We ran r2SCAN meta-GGA on the complex formed by Ta replacing W and N replacing S (TaW–NS) in 2H-WS2 (P6_3/mmc) (2H polytype, lattice fixed to experiment, defect charge 0, point group Cs) and found that its ⟨d(N–W)⟩ over 2 W neighbors of the defect N is 1.992 angstrom and its total magnetic moment (spin contribution) is 0 μB.